Within SCAN+rVV10, MgTiPt₂ [#123] is found to have a net moment of 0.14 μB/atom.